Task: estimate the r2SCAN+rVV10 result for an O atom (bonded to C, and to Al of the surface) of intact adsorbed CoCp(CO)2 on a-Al2O3 with OH coverage of 7.2 nm⁻² (coverage = 0.90/nm2) (remark: one small patch, and a learned potential made the glass; the surface is metastable, as it has a lower form).
Answer: O–C bond length 1.16 Å, adsorbate–surface O–Al bond length 2.22 Å and vertical distance above the highest heavy atom of the adsorbate-free surface 0.0 Å

Task: estimate the r2SCAN+rVV10 result for an O atom (in a molecule with no bond to the surface; bonded to C and Si) of intact adsorbed SiPh(OMe)3 on a-SiO2 with OH coverage of 4.1 nm⁻² (coverage = 0.69/nm2) (remark: one small patch, and a learned potential made the glass; the surface is metastable, as it has a lower form).
Answer: O–C bond length 1.43 Å, O–Si bond length 1.62 Å and vertical distance above the highest heavy atom of the adsorbate-free surface 2.5 Å

Task: estimate the r2SCAN+rVV10 result for an O atom (bonded to C, and to Zn of the surface) of intact adsorbed Mo(CO)6 on clean surface of InGaZnO4 in the amorphous phase (coverage = 0.86/nm2) (remark: one small patch, and a learned potential made the glass).
Answer: O–C bond length 1.16 Å, adsorbate–surface O–Zn bond length 2.25 Å and vertical distance above the highest heavy atom of the adsorbate-free surface 0.4 Å

Task: estimate the r2SCAN+rVV10 result for an O atom (in C5O5W; bonded to C; one of 3 alike) of reacted W(CO)6 (split into C5O5W (on Ru) and CO (on Ru)) on Ru(0001) with a quarter monolayer of atomic oxygen adsorbed at hcp hollows in a (2×2) arrangement (coverage = 0.99/nm2) (remark: other products may be lower).
Answer: O–C bond length 1.14 Å and vertical distance above the highest heavy atom of the adsorbate-free surface 3.1 Å